Simulation summary

According to RPBE//rev-vdW-DF2, the surface step Mo(OH)Cl$_{4}$* + H* → MoCl$_{4}$* + H$_{2}$O* on the (111) face of molybdenum (remark: this method puts whole depositions too far uphill) has a reaction energy (each species adsorbed separately) of 0.87 eV.

According to rev-vdW-DF2, the reaction Ni(CH2CHCH)(Cp)* → Ni(Cp)* + CH2CHCH* on Ni(111) (remark: this method puts whole depositions too far uphill) has a reaction energy (each species adsorbed separately) of 0.08 eV.

According to optB88-vdW//rev-vdW-DF2, *SiH$_{3}$SiH → *SiH$_{3}$ + *SiH on the Si-terminated (111) facet of CoSi$_{2}$ (remark: not checked against measurements) has a reaction energy (each species adsorbed separately) of -0.46 eV.

According to optB88-vdW//rev-vdW-DF2, CH$_{3}$NH$_{2}$* -> CH$_{2}$NH$_{2}$* + H* on IrSi(011) with Si termination, in the b < a < c setting (remark: not checked against measurements) has a reaction energy (each species adsorbed separately) of 0.51 eV.

According to r²SCAN+rVV10, the reaction O-H* + Mo(NMe2)4 → O-Mo(NMe2)3* + HNMe2 (Mo(NMe2)4 = tetrakis(dimethylamido)molybdenum) on non-crystalline TiO$_{2}$ with 4.1 surface OH groups per square nanometer (A = 1.46 nm² per cell) (remark: not checked against measurements; one patch of a glass that a learned potential made) has a reaction energy (from the separated reactants to the adsorbed products) of -2.73 eV, a reaction energy (from the separated reactants to the separated products) of -1.76 eV and a desorption energy of the gaseous product of 0.97 eV.

According to r²SCAN+rVV10, the reaction Mo(cht)(CO)3 → Mo(cht)(CO)2* + CO (Mo(cht)(CO)3 = tricarbonyl(cycloheptatriene)molybdenum) at a full inhibitor layer of (dimethylamino)trimethylsilane (bound by SiMe3(NMe2) + H* → SiC3H9* + C2H7N; 2.8 per nm²), less one molecule per cell, on non-crystalline SiO$_{2}$ with 4.1 surface OH groups per square nanometer (A = 1.45 nm² per cell) (remark: not checked against measurements; one patch of a glass that a learned potential made; the slab has a lower form) has a reaction energy (from the separated reactants to the adsorbed products) of 0.80 eV and a reaction energy (from the separated reactants to the separated products) of 0.93 eV.

At the optB88-vdW//r²SCAN+rVV10 level, the reaction Ru(tmm)(CO)3 → Ru(tmm)(CO)2* + CO (Ru(tmm)(CO)3 = tricarbonyl(trimethylenemethane)ruthenium) at a full inhibitor layer of acetic acid (bound by AcOH + NH2* → C2H3O2* + NH3; 4.3 per nm²) on a-Si$_{3}$N$_{4}$ slab terminated by NH$_{2}$ (4.3 nm⁻²) and NH (4.3 nm⁻²) (A = 1.16 nm² per cell) (remark: not checked against measurements; its edge-sharing tetrahedra may be unusually reactive; one patch of a glass that a learned potential made; the slab has a lower form) shows a reaction energy (from the separated reactants to the separated products) of 1.24 eV.

At the RPBE//rev-vdW-DF2 level, H$_{2}$_ad → 2 H_ad on Rh(211) with a preadsorbed H layer of 15.0 atoms nm⁻² (in-plane cell area 1.07 nm²) (remark: not checked against measurements; a pose with a barely broken bond is lower; an adsorbed state may be short-lived; only a state on top of the layer, and a chemisorbed one may have been missed; it may split as it lands) shows a reaction energy (each species adsorbed separately) of -0.40 eV.

According to r²SCAN on r²SCAN+rVV10 geometries, the reaction Al-N + NH3 → Al-NH2 + H-N of one molecule with one Al-N bond in AlN glass (search over bonds of this kind, lowest result) (remark: the same calculation in r2SCAN+rVV10 missed its lab check on reaction energies; a learned potential made the glass; the search is unsure in glasses with a metal; the attacked bond doesn't fully break; includes a lasting rearrangement of the glass) has a reaction energy (from the free gas and the empty glass, negative if favourable) of -0.52 eV.

According to rev-vdW-DF2 on r²SCAN+rVV10 geometries, the reaction Si-F + HBr → Si-Br + HF of one molecule with one Si-F bond in fluorosilicate glass (SiOF) with 7% F (modelled as Si36F8O68) (at one 1.58 Å bond picked as typical, with the attacked Si bonded to F at 1.58, O at 1.60, O at 1.62 and O at 1.62 Å, and the leaving F to 1 Si) (remark: the same calculation in r2SCAN+rVV10 missed its lab check on reaction energies; the glass is a bond-switching model) has a reaction energy (from the free gas and the empty glass, with the by-product removed to the gas, negative if favourable) of 0.68 eV.

At the r²SCAN+rVV10//rev-vdW-DF2 level, the reaction HF* → F* + H* on Cu(111) (remark: not checked against measurements) shows a reaction energy (each species adsorbed separately) of -0.61 eV.

According to rev-vdW-DF2//r²SCAN+rVV10, the reaction O-H* + Ru(EtCp)2 → O-Ru(EtCp)* + EtCpH (Ru(EtCp)2 = bis(ethylcyclopentadienyl)ruthenium) at a full inhibitor layer of acetylacetone (enol) (bound by Hacac + OH* → C5H7O2* + H2O; 3.6 per nm²), less one molecule per cell, on non-crystalline Al$_{2}$O$_{3}$ with 7.2 surface OH groups per square nanometer (A = 1.11 nm² per cell) (remark: not checked against measurements; one patch of a glass that a learned potential made; the slab has a lower form) has a reaction energy (from the separated reactants to the adsorbed products) of 1.91 eV.